Computed values

According to PET-OMat-S (machine-learned potential), YGa$_{4}$N$_{5}$ (yttrium gallium nitride) [R$\bar{3}$m, No. 166] (remark: without LO-TO splitting) has a maximum zone-center phonon frequency (no LO-TO splitting) of 626 cm⁻¹. According to DFT (PBEsol), CaF2-type CoSi$_{2}$ (+1% uniaxial strain along [111], other dimensions held) (remark: without LO-TO splitting) has a maximum zone-center phonon frequency (no LO-TO splitting) of 340 cm⁻¹. According to MACE-MPA-0+D3(BJ) (machine-learned potential), YSc$_{2}$N$_{3}$ (yttrium scandium nitride) [P$\bar{3}$m1, No. 164] (-2.4% biaxial strain in the (0001) plane, other dimensions held) (remark: without LO-TO splitting) has a maximum zone-center phonon frequency (no LO-TO splitting) of 680 cm⁻¹. At the DFT-LDA level, InTe (indium telluride) [I4/mcm, No. 140] (+2% biaxial strain in the (001) plane) (remark: without LO-TO splitting) shows a maximum zone-center phonon frequency (no LO-TO splitting) of 189 cm⁻¹.